First-principles data

amorphous Y2O3, one N2 molecule, at one cell's bottleneck, in a ring of 4 Y and 4 O atoms, centred 1.91 Å from the nearest atom of the undisturbed glass, closest contact N to O 2.32 Å; r2SCAN+rVV10 (remark: a learned potential made the glass); jump length across the barrier 4.4 Å; maximum displacement of any glass atom between the initial and final states of the hop 1.4 Å; barrier height of that single hop above the higher of its two minima, at coarser numerical settings 0.99 eV; energy barrier for that single jump from its lower-energy side at coarser settings 1.71 eV